First-principles data

ordered Hf0.25Zr0.75Sb0.5P0.5 (space group P3m1, #156) by rev-vdW-DF2 → N(E) within ~0.4 eV of E_F 0.307 states/eV per atom
CaLa5Au6 (space group C2/m, #12) by DFT (LDA) → N(E) within ~0.4 eV of E_F 0.870 states/eV per atom
ordered W0.5Mo0.5Pt (space group P4/mmm, #123) by DFT-PBEsol → N(E) within ~0.4 eV of E_F 0.793 states/eV per atom
L12 MnNi3, Sn-for-Ni substitution (SnNi), 1 in 24 by DFT-PBEsol → N(E) within ~0.4 eV of E_F 1.019 states/eV per atom, spin polarization P close to the Fermi level 18.01 %, largest on-site spin moment 3.138 Bohr magnetons
A15 V3Pd, As-for-Pd substitution (As_Pd), 1 in 8 by DFT-PBEsol → N(E) within ~0.4 eV of E_F 1.190 states/eV per atom
RuCoAl2 (space group Pmm2, #25), neutral antisite Ru on the Co sublattice (RuCo) (next to 8 Al, 4 Co and 2 Ru), 24-atom cell by DFT-PBEsol → N(E) within ~0.4 eV of E_F 0.628 states/eV per atom
A15 V3Sn (space group Pm-3n, #223), Mo-for-vanadium substitution (Mo_V), 1 in 24 by vdW-DF-cx → N(E) within ~0.4 eV of E_F 1.320 states/eV per atom
TaIr4Al5 (space group P4/mmm, #123), Ga-for-Al substitution (GaAl) (site 2 of 3), 1 in 20 by DFT-PBEsol → N(E) within ~0.4 eV of E_F 0.272 states/eV per atom
W2Ir3Zn (space group P4/mmm, #123) by vdW-DF-cx (remark: doubtful) → N(E) within ~0.4 eV of E_F 0.469 states/eV per atom
TaWMoN3 (space group P3, #143) by SOGGA → N(E) within ~0.4 eV of E_F 0.586 states/eV per atom
La4SbP2Se (space group P2/m, #10), As-for-P substitution (AsP) (site 1 of 2), 1 in 8 by r2SCAN+D4 → N(E) within ~0.4 eV of E_F 0.302 states/eV per atom
MoPt2Si3 (space group Pmc21), Ir substituting for Pt (10-fold site), 1 in 8 by HSE12s → N(E) within ~0.4 eV of E_F 0.145 states/eV per atom
FeCo3 (space group R-3m, #166), neutral Co monovacancy (VCo) (next to 12 Co), 36-atom cell by DFT-r2SCAN → N(E) within ~0.4 eV of E_F 0.781 states/eV per atom, spin polarization P close to the Fermi level -65.19 %, net magnetic moment of the simulation cell (spin only) 72.62 Bohr magnetons, largest on-site spin moment 2.865 Bohr magnetons
TaCrB4 (space group P6/mmm, #191) by DFT-HSE06 → N(E) within ~0.4 eV of E_F 0.150 states/eV per atom, spin polarization P close to the Fermi level 18.07 %, largest on-site spin moment 2.801 Bohr magnetons
D03 Fe3Ga (space group Fm-3m) by DFT-PBEsol → N(E) within ~0.4 eV of E_F 0.995 states/eV per atom, spin polarization P close to the Fermi level -24.39 %, largest on-site spin moment 2.411 Bohr magnetons; vs experiment: ordered moment 1.5 μB (for Fe, 298 K, site A)
La9Al3O2 (space group P-3m1, #164) by DFT-PBEsol → N(E) within ~0.4 eV of E_F 0.975 states/eV per atom
La2PTe (space group R-3m), neutral Te vacancy, 28-atom cell by DFT-r2SCAN → N(E) within ~0.4 eV of E_F 0.514 states/eV per atom
Fe2Co3 (space group P3m1, #156), Al-for-Fe substitution (AlFe) (site 1 of 4), 25% Al by OFR2 → N(E) within ~0.4 eV of E_F 1.263 states/eV per atom, spin polarization P close to the Fermi level -30.67 %, net magnetic moment of the simulation cell (spin only) 15.83 Bohr magnetons, largest on-site spin moment 2.428 Bohr magnetons
V6IrAl (space group Pm-3, #200), Ag-for-Ir substitution (Ag_Ir), 1 in 4 by DFT-PBEsol → N(E) within ~0.4 eV of E_F 1.069 states/eV per atom
Heusler NbRu2Al, Fe-for-Ru substitution (FeRu), 1 in 16 by DFT-PBEsol → N(E) within ~0.4 eV of E_F 0.134 states/eV per atom
TaW3S4Se4 (space group Pmm2, #25), neutral antisite Se on the S sublattice (SeS) (next to 1 Ta and 2 W), 24-atom cell by GFN1-xTB (tight binding) → N(E) within ~0.4 eV of E_F 0.355 states/eV per atom
Ru6IrAg (space group P4/mmm, #123) by v2-sregTM → N(E) within ~0.4 eV of E_F 1.178 states/eV per atom
Ga2Al4N3As3 (space group P3m1, #156), neutral antisite As on the N sublattice (AsN) (next to 4 Al), 36-atom cell by optB88-vdW → N(E) within ~0.4 eV of E_F 0.091 states/eV per atom
Ti4C3O (space group Cmmm, #65), neutral C monovacancy (VC) (site 2 of 2), 32-atom cell by HSEsol → N(E) within ~0.4 eV of E_F 0.259 states/eV per atom
ZnAl5S8 (space group I-4m2, #119), neutral antisite Zn on the S sublattice (ZnS) (next to 3 Al and 1 Zn), 28-atom cell by BEEF-vdW → N(E) within ~0.4 eV of E_F 0.187 states/eV per atom
Ca2Ni3AgSb4 (space group P-4m2, #115) by DFT-PBEsol → N(E) within ~0.4 eV of E_F 0.464 states/eV per atom
Hf3Ta3W2C8 (space group P2/m, #10) by HISS+SOC → N(E) within ~0.4 eV of E_F 0.224 states/eV per atom
Ta4Al3 (space group P6/mmm), V substituting for Ta (8-fold site), 1 in 16 by DFT-r2SCAN → N(E) within ~0.4 eV of E_F 0.715 states/eV per atom
ordered In0.5Ga1.5NSb (space group R3m, #160), neutral Ga monovacancy (VGa) (next to 4 Sb), 32-atom cell by DFT-r2SCAN → N(E) within ~0.4 eV of E_F 0.178 states/eV per atom
Ti10FeSb5 (space group C2, #5), neutral Ti monovacancy (VTi) (15-fold site), 32-atom cell by DFT-r2SCAN (remark: doubtful) → N(E) within ~0.4 eV of E_F 0.889 states/eV per atom, spin polarization P close to the Fermi level 4.35 %, net magnetic moment of the simulation cell (spin only) 1.914 Bohr magnetons, largest on-site spin moment 2.541 Bohr magnetons
Fe2Si3 (space group P-3m1), Al substituting for Fe, 1 in 18 by optB86b-vdW → N(E) within ~0.4 eV of E_F 0.531 states/eV per atom
Sc4C2F3, P-for-C substitution (PC) in a sheet, 1 in 8 by r2SCAN-L → N(E) within ~0.4 eV of E_F 0.315 states/eV per atom